DFT results

With HSE06, we obtain for Ba2SrLu4O9 (space group R3, #146) (remark: doubtful: it includes the strain energy of another functional's geometry) a ΔE_mix vs. R3 Ba3Lu4O9 and R3 Sr3Lu4O9 of -10.40 meV/atom.